DFT results

Zr5Ni4P4 [I4/m] by DFT (r2SCAN) => shear modulus G 99 GPa, modulus of elasticity in tension 249 GPa
N$_3$ScZr$_2$ [P6$_3$mc, hexagonal] by DFT (r2SCAN) => pressure coefficient dν/dP of the highest optical mode at Γ 3.38 cm⁻¹ per GPa, Grüneisen constant of the highest-wavenumber vibration at the Brillouin zone centre 1.34, dω/dP of the highest Raman-active mode 3.46 cm⁻¹ per GPa, smallest zone-centre mode Grüneisen parameter γ$_i$ (ω > 50 cm⁻¹) 1.23, bulk modulus under hydrostatic pressure 241 GPa
PaRu$_2$Y$_2$ [C2/c, monoclinic] by DFT (r2SCAN) => enthalpy of formation -0.53 eV per atom
Zr4O5N2 [Cc], temperature: 300 by DFT (r2SCAN) => r2SCAN Boltzmann-transport lattice thermal conductivity κ$_l$ along the best-conducting direction at 300 K 4.71 W/mK, directionally averaged lattice thermal conductivity κ$_l$ at 300 K for a monoisotopic composition (Peierls–Boltzmann equation, r2SCAN) 4.12 W/mK, proportion of heat-carrying phonon scattering due to four-phonon interactions in an r2SCAN BTE calculation at 300 K 12.9 %, phonon MFP at 50% of cumulative κ$_L$ at 300 K from the Boltzmann transport equation with r2SCAN 57.8 nm, κ$_L$ along a at 300 K (BTE, r2SCAN) 4.44 W/mK, BTE-calculated b-direction phonon thermal conductivity κ$_{ph}$ at 300 K in r2SCAN 3.85 W/mK
Ge$_5$Ir$_3$Mg$_2$ [I$\bar{4}$3m, cubic] by DFT (r2SCAN) => compression modulus 149 GPa
GaLiPt [P$\bar{3}$m1, trigonal] by DFT (PBEsol) => shear modulus G 43 GPa, modulus of elasticity in tension 115 GPa
O$_4$Sc$_5$ [I4/m, tetragonal] by DFT (r2SCAN) => theoretical band gap E$_g$ 0.00 eV
BiCsHgTeZn [Cmm2, orthorhombic], temperature: 300 by Boltzmann equation in PET-MAD, on a structure that the potential relaxed and DFT didn't => mean relative phonon linewidth at 300 K (BTE, machine-learning potential) 9.02 %
BiCa$_6$N$_2$Sb [Fm$\bar{3}$m, cubic] by r2SCAN+rVV10 => enthalpy of formation -1.30 eV per atom
Ba$_2$FeLaO$_6$ [Fm$\bar{3}$m, cubic] by r2SCAN+U => shear modulus G 59 GPa, modulus of elasticity in tension 155 GPa
TlSiTe3 [R-3], (0001) surface by DFT (r2SCAN) => ionization potential 5.42 eV
BeMgSb$_4$ [F222, orthorhombic] by r2SCAN+rVV10 => mass per unit volume 5.38 g cm⁻³, cohesive energy (E$_{coh}$) 2.81 eV per atom
Pb3Bi3InTe8 [R-3m], (11-20) surface by r2SCAN+rVV10 => surface energy 0.32 J/m²
Ca3Al2TiSn2O12 [I41/acd] by DFT (r2SCAN) => mean atomic volume 12.2 Å^3/atom
BaTa4O8 [P-6m2] by DFT (r2SCAN) => enthalpy of formation -2.81 eV per atom
AuHgPb$_2$RaTh [P3m1, trigonal] by DFT (r2SCAN) => theoretical band gap E$_g$ 0.00 eV